Mo(110), with half a layer of O in threefold hollows (2×1), etch step *Mo + *OH + HF(g) → *Mo-F + H2O(g) (HF turning OH into H2O; once the site has reacted with 1 HF), 1.12 nm^2 surface supercell; transition-state theory on RPBE//r2SCAN+rVV10 (remark: not checked against measurements; a lower path may exist; the products lie above the transition state); log10 of the rate of crossing the barrier in s⁻¹ (from the gas at 1 Torr, per free site, 25 °C) -1.8; log10 of the rate of crossing the barrier in s⁻¹ (from the gas at 1 Torr, per free site, 250 °C) -0.1; log10 of the rate of crossing the barrier in s⁻¹ (from the gas at 1 Torr, per free site, 600 °C) 0.8; log10 of the rate constant of crossing the barrier in s⁻¹ (from the adsorbed state, 25 °C) 4.7; log10 of the rate constant of crossing the barrier in s⁻¹ (from the adsorbed state, 250 °C) 8.0
orthorhombic Mo₄P₃ [Pnma, no. 62]; r2SCAN+rVV10//rev-vdW-DF2 (remark: not checked against measurements); formation energy (from solid Mo and black phosphorus) -0.6 eV/atom